crystal, system, functional, remark, oxygen-17 quadrupolar coupling C_Q [MHz]
a-InGaZnO4 cooled at a rate of 270 × 10¹² K/s, "O atom (bonded to 3 In and 1 Zn; 3.85 Å from the defect) at an O vacancy holding one H (charge +1; as H on metal; the missing O was bonded to 1 In and 3 Zn; nearest metals Zn at 1.9 Å, Zn at 2.3 Å, In at 2.6 Å, Zn at 2.9 Å and Ga at 3.2 Å)", LAK on r2SCAN geometries, such values missed their lab check; a learned potential made the glass; includes a lasting rearrangement of the glass, 1.42